DFT results

According to HSEsol, phosphorus replacing arsenic (site 1 of 2) in Sc4As3Te in P63/mmc, no. 194 (1/18 substitution) has a density of electronic states g(E) within roughly 0.4 eV on either side of the Fermi level of 0.227 states/eV per atom.
At the PET-OMat-S (machine-learned potential) level, a neutral tellurium monovacancy (7-fold site) in K6MnTe4 in P63mc, no. 186 (44-atom supercell, referenced to the pure elements) shows an E_form of 3.22 eV.
At the optPBE-vdW level, a neutral cobalt-on-boron antisite defect in Ti3Co5B2 in P4/mbm, no. 127 (40-atom supercell) shows a density of electronic states g(E) within roughly 0.4 eV on either side of the Fermi level of 0.620 states/eV per atom.
At the PBEsol+DMFT level, CaMnFeSi2 in I-4m2 shows a maximum PM-phase persistent d-shell moment of 2.270 μB and a maximum instantaneous local moment of a d shell of 2.785 μB.
At the PBEsol+DMFT level, the (0001) face of Mn3N2 in R-3c, no. 167 (t_film = 9.1 Å) shows a computed Eg of 0.00 eV.
According to PBEsol, a neutral Sn vacancy in CsSnF2Br in Cm (35-atom cell) has a mean radial shift ⟨Δr⟩ of the defect's first neighbours (negative if inward) of 1.327 angstrom and a greatest distance moved by any host atom of 2.032 angstrom.
At the SevenNet-l3i5 (machine-learned potential) level, neutral oxygen in an interstitial position in MgLa2Pd2 in P4/mbm, no. 127 (30-atom supercell, referenced to the pure elements) shows an E_form of -4.64 eV.
At the PBEsol level, cobalt replacing copper in CuHfP2 in P4/nmm, no. 129 (1/8 substitution) shows a density of electronic states g(E) within roughly 0.4 eV on either side of the Fermi level of 0.305 states/eV per atom.
According to PBEsol, the (110) face of MgYSc4 in P4/mmm, no. 123 (t_film = 9.4 Å) has a surface energy of 1.15 J m⁻².
At the HSE06 level, Hf2Zr3C2N3 in R3m (remark: doubtful) shows a density of electronic states g(E) within roughly 0.4 eV on either side of the Fermi level of 0.172 states/eV per atom.
According to PBEsol, Ti3Sn in I4/mmm, no. 139 has a formation energy of -0.33 eV/atom.
According to PBEsol, a neutral gallium monovacancy (site 2 of 3) in La2Cu3Ga4Al in P-4m2, no. 115 (30-atom supercell) has a density of electronic states g(E) within roughly 0.4 eV on either side of the Fermi level of 0.528 states/eV per atom.
At the PBEsol level, Sr5Ca in P-62m, no. 189 shows a computed Eg of 0.00 eV.
According to PET-OMat-S (machine-learned potential), the (10-10) face of LaAg3Sb2 in P-3m1, no. 164 (t_film = 4.0 Å) has a surface energy of 0.76 J m⁻².
At the r2SCAN+rVV10+SOC level, the (110) surface of NbPt2 in I4/mmm (11.9 Å film) shows a density of electronic states g(E) within roughly 0.2 eV on either side of the Fermi level of 0.531 states/eV per atom.
According to r²SCAN, the (110) surface of Ga3PAs2 in C2221 (10.6 Å film) has a surface energy of 1.17 J m⁻².
At the SOGGA level, neutral copper in an interstitial position in TaW3S5Se3 in P3m1, no. 156 (36-atom supercell) shows a density of electronic states g(E) within roughly 0.4 eV on either side of the Fermi level of 0.204 states/eV per atom.
At the PBEsol level, TiNiGe2 in P4/nmm, no. 129 shows a bulk modulus B of 136 GPa.
At the TM level, Hg substituting for In in Ba2RuInO6 in Fm-3m (1 in 4) (remark: not the ground state; doubtful: it includes the strain energy of another functional's geometry) shows a ΔE_sub of 4.39 eV.
At the BLYP level, the (010) face of NbPd2 in Immm, no. 71 (t_film = 5.9 Å) shows a density of electronic states g(E) within roughly 0.2 eV on either side of the Fermi level of 1.341 states/eV per atom.
According to LDA, the (100) face of BaIrGe in P4/nmm, no. 129 (t_film = 6.3 Å) has a computed Eg of 0.00 eV.
At the PBEsol level, a neutral antimony monovacancy in Au2Ga2Sb in P63/mmc, no. 194 (30-atom supercell) shows a density of electronic states g(E) within roughly 0.4 eV on either side of the Fermi level of 0.353 states/eV per atom.
At the PBEsol level, the (11-20) surface of CuGePS in R3m (9.3 Å film) shows a surface energy of 0.69 J m⁻².
According to r2SCAN+SOC, a neutral platinum monovacancy (site 4 of 7) in Ru5Pt7 in Cm, no. 8 (36-atom supercell) has a density of electronic states g(E) within roughly 0.4 eV on either side of the Fermi level of 1.005 states/eV per atom.